Crystal	Symmetry	Case	Functional	ΔE relative to the C2/m ordered structure (57% unlike pairs) [meV atom⁻¹]
InScYN3	C2/m	ordered C2/m structure with 71% unlike-atom pairs	r2SCAN	13.71